Computed values

Q: What does r2SCAN give for ordered Na0.5Li0.5CuCl2 in I-42m?
A: The electron effective mass m* is 0.41 m_e.

Task: estimate the r2SCAN+U result for CrO4V in P2/c.
Answer: electron effective mass m* 1.60 m_e

Q: What does r2SCAN give for Ag3F6Pd in P21/c?
A: The electron effective mass m* is 3.50 m_e.

Q: What does r2SCAN+rVV10 give for Ga2SSe2 in Imm2?
A: The electron effective mass m* is 0.20 m_e.

Task: estimate the r2SCAN+rVV10 result for Cl3RhTe6 in R-3c.
Answer: electron effective mass m* 0.96 m_e

Q: What does r2SCAN give for FeS5Th2 in C2/c?
A: The electron effective mass m* is 9.10 m_e.

Task: estimate the r2SCAN result for CaOSeZn in P63mc.
Answer: electron effective mass m* 0.24 m_e

Task: estimate the r2SCAN result for HgK2O4Sn in C2.
Answer: electron effective mass m* 0.50 m_e

Task: estimate the r2SCAN result for ordered Sr0.8Ca0.2F2 in I4/m.
Answer: electron effective mass m* 0.54 m_e

Task: estimate the r2SCAN+rVV10 result for As4Ba3In2 in C2/m.
Answer: electron effective mass m* 0.34 m_e

Task: estimate the r2SCAN result for CaKNaSn in F-43m.
Answer: electron effective mass m* 0.33 m_e

Task: estimate the r2SCAN+rVV10 result for Er2NdS6Tl3 in C2/m.
Answer: electron effective mass m* 1.10 m_e

Task: estimate the r2SCAN result for Ba2ThF8 in I4/mmm.
Answer: electron effective mass m* 0.76 m_e

Task: estimate the r2SCAN result for Sr2BiGaO5 in Cmc21.
Answer: electron effective mass m* 0.76 m_e

Task: estimate the r2SCAN+rVV10 result for C16H11AgN4O3 in P-1.
Answer: electron effective mass m* 2.20 m_e

Q: What does r2SCAN give for B2BaF2O6Zn3 in P-3?
A: The electron effective mass m* is 0.46 m_e.

Q: What does r2SCAN give for Ca2Pt3O8 in C2/m?
A: The electron effective mass m* is 2.10 m_e.

Task: estimate the r2SCAN result for K3CaMg2H9 in P-3m1.
Answer: electron effective mass m* 0.59 m_e

Task: estimate the r2SCAN+rVV10 result for Ag2CuVTe4 in P-42m.
Answer: electron effective mass m* 2.90 m_e

Task: estimate the r2SCAN+rVV10 result for PmTmCl3 in C2/m.
Answer: electron effective mass m* 1.70 m_e

Q: What does r2SCAN+rVV10 give for ordered Rb1.5K0.5AgAs in Pm?
A: The electron effective mass m* is 0.42 m_e.

Q: What does r2SCAN+rVV10 give for Bi3Cl2O4Tl in Amm2?
A: The electron effective mass m* is 0.37 m_e.

Q: What does r2SCAN+rVV10 give for C14H8AgN5 in C2/c?
A: The electron effective mass m* is 1.90 m_e.

Task: estimate the r2SCAN result for Cd3GeSe2F6 in C2/m.
Answer: electron effective mass m* 0.33 m_e